Computed values

Compound	Space group	Theory	Result
Se₂F	P1, no. 1	r²SCAN+rVV10	electron effective mass along a direction 2° from [11̄1̄] 0.44 mₑ; electron eff. mass (25° off the (100) normal) 0.54 mₑ; electron effective mass along a direction 20° from [110] 11 mₑ
SnCl₄·8H₂O	C2/c, no. 15	r²SCAN+rVV10	electron effective mass m_e* at 6° from c 0.80 mₑ; electron effective mass along b 1.2 mₑ; electron eff. mass (6° off the (100) normal) 1.9 mₑ
C₁₃H₁₄Co	Pc, no. 7	r²SCAN+rVV10	electron effective mass along b 2.1 mₑ; electron effective mass along a direction 17° from [101] 14 mₑ
Rb2SiSe2S	C2/m	r²SCAN+rVV10	electron effective mass along a direction 16° from [101] 0.68 mₑ; electron effective mass along b 0.85 mₑ; electron effective mass along a direction 6° from [101̄] 2.4 mₑ
PtRb₂O₂	I4/mmm, no. 139	r2SCAN	electron effective mass in the ab plane 14 mₑ; m_e* along c 12 mₑ
SnLa₂SrO₆	R3̄, no. 148	r2SCAN	electron effective mass in the ab plane 0.64 mₑ; m_e* along c 0.46 mₑ
PaCl₄	I4₁/a, no. 88	r²SCAN+rVV10	electron effective mass in the ab plane 13 mₑ; m_e* along c 13 mₑ
CaLiBr₃	P2₁/m, no. 11	r²SCAN+rVV10	electron effective mass along b 0.49 mₑ; electron effective mass along a direction 7° from [101̄] 1.1 mₑ; electron eff. mass (26° off the (100) normal) 2.8 mₑ
TaTe₂Br₆	P1̄, no. 2	r²SCAN+rVV10	electron mass 2° off the a-axis 1.2 mₑ; m_e* at 8° from the ab-plane normal 9.4 mₑ; effective electron mass along a direction 9° from [010] 38 mₑ
RhAsTe	Pca2₁, no. 29	r2SCAN	m_e* along a 1.2 mₑ; electron effective mass along b 1.3 mₑ; m_e* along c 1.5 mₑ
ScCuSrTeS₂	Cmcm, no. 63	r2SCAN	m_e* along a 0.44 mₑ; m_e* along c 1.5 mₑ; electron effective mass along b 3.6 mₑ
Ba2MgS2Cl2	I4/mmm	r²SCAN+rVV10	electron effective mass in the ab plane 0.63 mₑ; m_e* along c 1.1 mₑ
MoSc₂Na₃O₆	C2/m, no. 12	r²SCAN+U	electron effective mass along b 1.1 mₑ; m_e* along a 1.1 mₑ
C6H6Cl2FeN2S2	C2/c	r²SCAN+rVV10	electron effective mass along b 6.3 mₑ
RbAuInCl6	C2	r²SCAN+rVV10	electron effective mass along b 9.6 mₑ; electron effective mass along a direction 15° from [101] 17 mₑ; electron effective mass along a direction 13° from [101̄] 26 mₑ
Mn₆SrO₁₁	Cmc2₁, no. 36	r²SCAN+U	m_e* along a 1.9 mₑ; electron effective mass along b 4.3 mₑ; m_e* along c 42 mₑ
Ba3Ga2Sb4	C2/c	r²SCAN+rVV10	electron effective mass along b 0.31 mₑ; electron effective mass along a direction 22° from [101] 0.68 mₑ; electron effective mass along a direction 15° from [101̄] 0.98 mₑ
CuInHfS3	Cmcm	r2SCAN	m_e* along a 0.29 mₑ; m_e* along c 1.6 mₑ; electron effective mass along b 3.7 mₑ
GaAcF₆	R3̄m, no. 166	r2SCAN	electron effective mass in the ab plane 0.50 mₑ; m_e* along c 0.47 mₑ
C₂H₆AlF₄N₅	Fdd2, no. 43	r²SCAN+rVV10	m_e* along a 3.5 mₑ; m_e* along c 23 mₑ
CsTl2U3S8	Cm	r²SCAN+rVV10	m_e* along a 1.1 mₑ; electron effective mass along b 4.0 mₑ
C₁₅H₁₈N₂O	P1̄, no. 2	r²SCAN+rVV10	electron mass 9° off the a-axis 1.8 mₑ; effective electron mass along a direction 15° from [010] 4.5 mₑ
NiS₂O₈	R3, no. 146	r²SCAN+U	electron effective mass in the ab plane 10 mₑ; m_e* along c 9.9 mₑ
Cd₂Tl₃SbO₆	C2/m, no. 12	r2SCAN	electron mass 12° off the a-axis 0.17 mₑ; m_e* at 12° from the ab-plane normal 0.34 mₑ; electron effective mass along b 0.45 mₑ